formula, case, theory, remark, result
reaction Ru(tmm)(CO)3* → Ru(tmm)(CO)2* + CO* on Ru(0001) precovered with 7.5 H per nm², "1.59 nm² cell, tmm: trimethylenemethane", harmonic transition-state theory on optB88-vdW//rev-vdW-DF2, "the same calculation in rev-vdW-DF2 missed its lab check on clean surfaces' barriers; an adsorbed state may be short-lived; no saddle, as the path falls straight to the products; may be too fast, as any rise to the separated fragments isn't counted", lg(k_fwd/s⁻¹) at 200 °C 12.3; lg(k_fwd/s⁻¹) at 300 °C 12.4; lg(k_fwd/s⁻¹) at 400 °C 12.4
the reaction CH3CH(CH3)OH* → CH3CH(CH2)OH* + H* on Rh(111) precovered with 9.9 CO per nm², 1.01 nm² cell, harmonic transition-state theory on optB88-vdW//rev-vdW-DF2, "the same calculation in rev-vdW-DF2 missed its lab check on clean surfaces' barriers; may be too fast, as any rise to the separated fragments isn't counted", lg(k_fwd/s⁻¹) at 200 °C 2.6; lg(k_fwd/s⁻¹) at 300 °C 4.3; lg(k_fwd/s⁻¹) at 400 °C 5.5
HCOOH(a) → CHOH(a) + O(a) on the Mo(110) facet, -, harmonic transition-state theory on RPBE//rev-vdW-DF2, -, lg(k_fwd/s⁻¹) at 200 °C 9.2; lg(k_fwd/s⁻¹) at 300 °C 9.9; lg(k_fwd/s⁻¹) at 400 °C 10.3; log10 of the backward rate constant in site⁻¹ s⁻¹ at 300 °C and unit coverages -0.8; reactive sticking coefficient at 300 °C (log10) -2.3
dissociation of adsorbed Ir(CH₃C(O)CC(CH₃)O)(C₂H₄)₂ into adsorbed Ir(C₂H₄)₂ and adsorbed CH₃C(O)CC(CH₃)O on Ir(211), -, harmonic transition-state theory on optB88-vdW//rev-vdW-DF2, the same calculation in rev-vdW-DF2 missed its lab check on barriers, lg(k_fwd/s⁻¹) at 200 °C 10.9; lg(k_fwd/s⁻¹) at 300 °C 11.3; lg(k_fwd/s⁻¹) at 400 °C 11.6; log10 of the backward rate constant in site⁻¹ s⁻¹ at 300 °C and unit coverages 1.6